Calculated properties

| crystal | space group | system | method | remark | result | measured |
|---|---|---|---|---|---|---|
| tetragonal Li₃Pd₂H₇ | I4/mmm | spin-orbit: if heavy | r²SCAN | - | logarithmic average phonon frequency ω_log in r2SCAN, including any spin-orbit correction 60.9 meV; clean-limit London penetration depth (r2SCAN, with any spin-orbit correction) 46 nm; clean-limit coherence length (r2SCAN, with any SOC correction) 774 nm; relative width of the superconducting gap distribution on the Fermi surface in r2SCAN, with any spin-orbit coupling correction 53 %; λ × mean-squared phonon energy from r2SCAN (SOC correction included, if any) 4451 meV² | - |
| rhombohedral silicon(IV) oxide(112̄0) slab | R32 | - | r²SCAN | - | surface formation energy 1.20 J/m^2 | SiO2 (quartz, P3121): surface energy = 0.76 J/m² (single crystal, (11-20) face, 298 K, double cantilever cleavage) |
| cotunnite-type zirconium oxide | - | - | r²SCAN | - | G-modulus 99 GPa; Young's modulus 261 GPa | ZrO2 (baddeleyite, P21/c): shear modulus = 97 GPa; ZrO2 (phase not stated): Young's modulus = 200 GPa |
| trigonal CaSi₂B₂O₈ | P3̄ | - | r²SCAN | - | G-modulus 69 GPa; Young's modulus 175 GPa | CaSi2B2O8 (danburite, Pnma): shear modulus = 64.2 GPa (single crystal, 298 K, isotropic aggregate value) |
| ScMo(BO3)2 | R-3 | - | HSE06 | - | computed min. direct gap 3.70 eV | - |
| trigonal Sc₂MoOs₃ | P3̄m1 | - | r²SCAN+rVV10 | - | K0 236 GPa | - |
| orthorhombic Cs₂DyAg₃Te₄(0 0 1) slab | Pnma | - | r²SCAN+rVV10 | 4f levels left out | valence band maximum below the vacuum level 4.02 eV | - |
| Ag2AlBTe4 | I-4 | - | r²SCAN | - | net magnetic moment μ 0.00 Bohr magnetons per atom | - |